Calculations on a nearest-neighbor La$_\text{Zr}$–Nb$_\text{Zr}$ pair in monoclinic ZrO$_2$ [P2$_1$/c] (charge -1, spin 1/2, about C1 symmetry) with DD-PBE0 on HSE06 geometries yield an integrated spin density summed over all La sites of 0.00 electrons, an integrated spin density summed over all Nb sites of 0.74 electrons, an integrated spin density summed over all O sites of 0.20 electrons and an integrated spin density summed over all Zr sites of 0.06 electrons.
With PBEsol on HSE06 geometries, we obtain for the point defect Y$_\text{La}$ in hexagonal La$_2$O$_3$ (charge +1, spin 1/2, about C1 symmetry) an integrated spin density summed over all La sites of -0.01 electrons, an integrated spin density summed over all O sites of 1.02 electrons and an integrated spin density summed over all Y sites of 0.00 electrons.